Computed values

At the GGA-PBEsol level, trigonal Hf3TaSn2 (P-3m1) (lattice parameters set to Ti3TaSn2 values) shows a second-order elastic constant C33 of 398.5 GPa, a second-order elastic constant C44 of 60.43 GPa, a Hill-averaged Poisson ratio of 0.358, a polycrystalline P-wave velocity of 4.658 km/s, an isotropic aggregate VS of 2.188 km/s and a Debye temperature ΘD from the average sound velocity of 281.5 K.